We ran r2SCAN on the fcc Rh(111) / 3.6 Si atoms per nm² / fcc Rh(111) junction (listed from the bottom up, close-packed rows parallel, the two leads aligned) (remark: an idealized interface; a lower structure may exist) and found that its mean Bader charge of the interlayer's Si atoms is 0.75 e and its shortest Si-Rh distance is 2.55 Å.